Computed values

Within r2SCAN+rVV10, Ba3S4Br2 in C2/c is found to have a hole effective mass at 25° from the c* axis of 1.2 mₑ, a m*_h (∥ [10−1]) of 2.6 mₑ and a hole eff. mass (b direction) of 8.5 mₑ.
NaLi2(NH)(NH2) in Pm was studied in hybrid DFT (HSE06), where its computed band-gap energy equals 2.50 eV.
Within DFT (r2SCAN), OsMgSrO6 in P312 is found to have a V/N of 13.7 Å^3/atom.
TiCoAl2 in P4/mmm was studied in DFT (r2SCAN), where its Fermi-level DOS projected onto Ti 3d orbitals (per eV per Ti atom) equals 0.90, its Fermi-level DOS projected onto Co 3d orbitals (per eV per Co atom) equals 0.42 and its Fermi-level DOS projected onto Al 3p orbitals (per eV per Al atom) equals 0.12.
Within DFT (r2SCAN), Cs4IrO4 in C2/m is found to have an avg. Bader vol. (Cs) of 34.7 Å3, an avg. Bader vol. (Ir) of 20.2 Å3 and an avg. Bader vol. (O) of 16.1 Å3.
Hg3Dy in P6_3/mmc was studied in DFT (r2SCAN), where its Hg–Hg nearest-neighbor distance equals 3.11 Å and its NN Dy–Hg separation equals 3.12 Å.
Within DFT (r2SCAN), Zn4NbSc in F-43m is found to have an EFG tensor eigenvalue V_zz for Sc of 0.00 ×10²¹ V/m², an EFG tensor eigenvalue V_zz for Nb of 0.00 ×10²¹ V/m², an EFG tensor eigenvalue V_zz for Zn of 3.18 ×10²¹ V/m², an EFG asymmetry parameter η at the Zn site of 0.00, a size of the Zn NMR quadrupolar coupling C_Q of 9.39 MHz and a Zn NQR frequency ν_NQR (highest line) of 2.82 MHz.
Zr3C2N in P-3m1 was studied in DFT (r2SCAN), where its elastic constant C11 equals 483 GPa, its elastic constant C12 equals 120 GPa, its elastic constant C13 equals 121 GPa, its elastic constant C33 equals 473 GPa, its elastic constant C44 equals 184 GPa and its elastic constant C14 equals 4.2 GPa.